Crystal; Space group; Case; Functional; Remark; Result
K2CdSnI6; R3; -; HLE16; -; hole mass (harmonic mean over directions) 1.259 m_e
TiNiGe; P-62m; -; TM; -; density of states within about 0.2 eV of the Fermi level 0.633 states/eV per atom
F₃NS; No. 62; at 6 GPa; v2-sregTM; -; calculated band gap 4.90 eV
MnNaO₅P; No. 2; +4.5% shear, axes [001] and [010]; r²SCAN; doubtful; calculated smallest direct gap 1.138 eV
AgCNO; No. 11; -; SOGGA; -; calculated band gap 1.78 eV
Cd₂MgTe₄Zn; No. 156; -; HSE; -; calculated band gap 1.87 eV
YLuSb; P4/nmm; on the lattice of YScSb; HSE; -; calculated band gap 0.00 eV
SrSn2Te3; P-3m1; -; PET-OMat-S (machine-learned potential); -; "shear modulus (Hill average) 21.90 GPa; Young's modulus (Hill average) 54.73 GPa; elastic constant C11 62.90 GPa; elastic constant C12 17.01 GPa; elastic constant C13 28.01 GPa; elastic constant C33 56.12 GPa"
FeS; P-6m2; at 6 GPa; PBEsol+SOC; not the ground state; magnetic moment 0.97 μB/atom
IrSbTe; No. 198; biaxially strained by -1% in the (111) plane; HSE; -; calculated band gap 1.17 eV
Ir3PtAl4; P2/m; -; rSCAN; -; "reflectance at 589 nm 51.19 %; refractive index at 589 nm 2.909; extinction coefficient at 589 nm 2.926; refractive index at 193 nm 2.186; extinction coefficient at 193 nm 1.832"
CaMgOS; No. 186; -; TM; -; electron effective mass 0.35 m_e
FePbSn; No. 46; -; r²SCAN; doubtful: it includes the strain energy of another functional's geometry; formation energy 0.26 eV/atom
Mo₃Ru₂; No. 166; -; LDA (VWN); -; density of states within about 0.2 eV of the Fermi level 0.844 states/eV per atom
MgGeIn2O5; P3m1; -; DFT-LDA; -; formation energy -1.76 eV/atom
Co₃InY₃; No. 63; -; GGA-PBEsol; doubtful: two programs disagree under PBEsol; largest spin moment on one atom 0.456 μB